Calculated properties

A magnesium atom occupying an aluminum lattice site paired with a titanium atom occupying an aluminum lattice site in wurtzite aluminium nitride (charge +1, spin 1/2, about Cs symmetry, nucleus: Al with 4 N at 1.89 Å, 2.87 Å from the atom with the most spin) was studied in DD-PBE0 on HSE06 geometries (remark: rough, as it's sensitive to the k-mesh; the isotropic part lacks core polarization), where its isotropic component of the aluminum-27 hyperfine interaction equals 8.69 MHz and its axial part b of the aluminum-27 hyperfine interaction (A∥ = A$_{iso}$ + 2b) equals 0.45 MHz.

Within PBEsol on HSE06 geometries, a carbon atom occupying an oxygen lattice site paired with a germanium atom occupying an aluminum lattice site in corundum (aluminum(III) oxide) (charge +1, spin 1, about C1 symmetry, nucleus: Al with 5 O at 1.82 to 2.04 Å and 1 C at 2.11 Å, 2.11 Å from the atom with the most spin) (remark: the isotropic part lacks core polarization) is found to have an isotropic component of the aluminum-27 hyperfine interaction of 18.8 MHz and an axial part b of the aluminum-27 hyperfine interaction (A∥ = A$_{iso}$ + 2b) of 4.13 MHz.